Q: What does r2SCAN+rVV10 give for the (011) surface plane of C<sub>5</sub>H<sub>6</sub>O<sub>6</sub>U in P2<sub>1</sub>/c (outermost layer a half-occupied layer of O, subsurface H)?
A: The surface relaxation Δz of the outer O atoms (relative to the slab center, outward positive) is 0.07 angstrom.

Task: estimate the HSE06 result for the S-S pair (S<sub>P</sub>–S<sub>P</sub>) in zinc-blende gallium phosphide (remark: the host may rearrange around S_P–S_P(0); shallow levels aren't counted).
Answer: lowest stable net charge 0 e

Task: estimate the HSE06 result for the Mg-W pair (Mg<sub>Hf</sub>–W<sub>Hf</sub>) in HZO in Pc (chemically ordered alloy) (remark: some electrons of Mg_Hf–W_Hf(-6) may be the host's own; Mg_Hf–W_Hf(-6) may not be converged).
Answer: defect magnetic moment μ in the q = -6 state 0 μB

Q: What does r²SCAN give for a dilute Pd solute in Mn2Al3 in P4132 (remark: it replaces Al)?
A: The ΔH<sub>soln</sub> (at solute saturation) is 0.43 eV and the ΔV is 0.1 Å³ per solute atom.

Q: What does HSE06 give for the Al-Ge pair (Al<sub>Y</sub>–Ge<sub>Y</sub>) in cubic yttrium oxide in Ia-3 (remark: the host may rearrange around Al_Y–Ge_Y(+3))?
A: The defect magnetic moment μ in the q = +3 state is 2 μB.

Task: estimate the r²SCAN result for a neutral missing O atom in lammerite (copper(II) arsenate) in P2<sub>1</sub>/c (lattice site 4e, (x, y, z) = (0.04, 0.18, 0.41), at the O-rich chemical potential).
Answer: defect formation energy without geometry optimisation 2.58 eV and total magnetic moment change ΔM 0.0 μB

Task: estimate the HSE06 result for Al on Mg's site in MgSeO4 in Pnma.
Answer: transition level (+1/-1) above E<sub>v</sub> 4.03 eV, transition level (+1/-1) below E<sub>c</sub> 1.60 eV, double acceptor level (-1/-2) above E<sub>v</sub> 4.99 eV, double acceptor level (-1/-2) below E<sub>c</sub> 0.64 eV, triple acceptor level (-2/-3) above E<sub>v</sub> 5.16 eV and triple acceptor level (-2/-3) below E<sub>c</sub> 0.47 eV

Q: What does r2SCAN+rVV10 give for the (001) surface plane of Bi<sub>3</sub>AsSe<sub>3</sub> in P2<sub>1</sub>/m (outermost layer BiSe, subsurface Se, from the bulk band edges)?
A: The ionization energy is 5.01 eV.

Task: estimate the r2SCAN+rVV10 with HSE06 band edges result for interstitial Se in HgZnSe<sub>2</sub> (mercury zinc selenide) in I-42d.
Answer: number of unpaired electrons in the +2 charge state 0.00, number of unpaired electrons in the +1 charge state 1 and number of unpaired electrons in the 0 charge state 0.00

Q: What does HSE06 give for a Cl substitutional on O in β-hafnium molybdate in C2/c (8f site at (0.13, 0.46, 0.66)) (remark: further charges may be stable)?
A: The donor level (+1/0) above E<sub>v</sub> is 2.73 eV and the donor level (+1/0) below E<sub>c</sub> is 1.64 eV.

Task: estimate the r²SCAN result for ScCoSr<sub>2</sub>AsO<sub>3</sub> in P4/nmm.
Answer: mean atomic volume 15.8 Å³ per atom

Q: What does r²SCAN give for the (103) surface plane of YGe (yttrium germanide) in I4<sub>1</sub>/amd (outermost layer Y, subsurface Y and 2 Ge)?
A: The surface energy σ is 1.31 J m-2.

Task: estimate the r2SCAN with HSE06 band edges result for an interstitial H atom in cubic lanthanum oxide in Ia-3 (at the chemical potential limit most favorable to the defect) (remark: further charges may be stable).
Answer: defect formation energy with E<sub>F</sub> halfway between the VBM and CBM 0.55 eV

Q: What does r²SCAN give for a dilute O solute on C's site in Ti7TaC8 in Fm-3m?
A: The ΔH<sub>soln</sub> (at solute saturation) is -0.07 eV and the ΔV is -0.4 Å³ per solute atom.

Q: What does r²SCAN give for the (01-12) surface plane of Ti<sub>5</sub>Ga<sub>2</sub>C<sub>3</sub> (titanium gallium carbide) in R-3m (outermost layer Ga, subsurface Ti, Ti, C and TiC)?
A: The surface relaxation Δz of the outer Ga atoms (relative to the slab center, outward positive) is -0.37 angstrom.

Task: estimate the r2SCAN+rVV10 result for a dilute Al solute in Hf3Te2 in I4/mmm (remark: it replaces Hf; with a chemical potential of -0.29 eV for the replaced atom).
Answer: impurity solution energy relative to its pure element 0.69 eV